First-principles data

When Sn substituting for Mg in Mg2ZnO3 (P-3m1) (under +1.2% of biaxial strain in the (0001) plane ({111} on the underlying cubic axes), 1 in 8) is calculated with PET-OMAD-S (machine-learned potential), the substitution energy is 5.9 eV. When a N_C center in a sheet of C (12.5% N doping) is calculated with DFT (PBE) (remark: doubtful), the total magnetization of the cell is 0.166 μ_B and the max. atomic spin moment ms is 0.021 μ_B. We ran r2SCAN meta-GGA on a Va_Ge^0 center (next to 2 S and 2 Te) in ordered GeS0.25Te0.75 (Pm) (32-atom host supercell) and found that its calculated widest gap in the density of states around EF is 0.563 eV and its calculated HOMO-LUMO energy gap ΔEHL is 0.000 eV. When ferroelectric TaLiO3 (R3c) is calculated with HSE06@PBE, the calculated Eg is 5.7 eV. In the lab, it shows a band gap of 4.6 eV. When a Va_As^0 center (next to 1 Ga and 3 In) in CuPt-ordered In0.5Ga0.5As (R3m) (supercell size: 28 atoms, reference: pure elements) is calculated with vdW-DF-C09 (remark: doubtful: it includes the strain energy of another functional's geometry), the formation enthalpy is 1.9 eV. When the (0 0 1) Ru2Si surface (Pnma) (7.4 Å thick film) is calculated with PET-OMAD-S (machine-learned potential), the surface energy is 2.5 J/m^2. We ran vdW-DF2 on a (10-10) slab of Sr (≈7-Å-thick layer) and found that its calculated Eg is 0.0 eV. We ran r2SCAN+D4 on a Va_B^0 center (site 4 of 5) in Al3B5N8 (Cm) (supercell size: 32 atoms, reference: pure elements) (remark: doubtful: it includes the strain energy of another functional's geometry) and found that its formation enthalpy is 7.1 eV. When CuPt-ordered In0.5Ga0.5Sb is calculated with DFT-LDA, the atomic volume is 31 Å3/atom. When a Va_Ge^0 center (site 1 of 2) in SnGeSiN4 (Pm) (28-atom host supercell) is calculated with DFT-LDA (remark: doubtful: the moment doesn't fit the electron count, so bands are partly filled on this k-mesh), the total magnetization of the cell is 2.716 μ_B and the max. atomic spin moment ms is 0.656 μ_B. We ran DFT (PBEsol) on a (10-10) slab of PtMg2Si (~7 Å thick, indexed on the ordered crystal's axes) and found that its lattice parameter a is 4.272 angstrom, its unit-cell parameter b is 8.474 angstrom, its mean nearest-neighbor separation is 2.537 angstrom and its thickness between the outermost atoms is 5.978 angstrom. We ran DFT (PBEsol) on a Be_Ni^0 center in NiFeBeSi (F-43m) (32-atom host supercell) and found that its density of states within about 0.4 eV of the Fermi energy is 0.451 states/eV per atom, its DOS spin polarization near EF is -0.89 %, its total magnetization of the cell is 0.830 μ_B and its max. atomic spin moment ms is 0.429 μ_B.